DFT results

We ran mBEEF on FeCo2Ni5 [P2/m] (remark: doubtful: it includes the strain energy of another functional's geometry) and found that its energy of mixing from Co3Ni5 and Fe3Ni5 in the P2/m structure is -7.347 meV/atom.